Pmc2_1 AlGaN2(010) [wurtzite (10-10)] with a P-62m palladium silicide (10-10) overlayer was studied in r2SCAN+rVV10 with HSE06 band edges (remark: this method failed a lab check: a barrier's change between two metals on one substrate), where its Schottky barrier to the conduction band equals 1.97 eV and its Schottky barrier to the valence band equals 2.42 eV.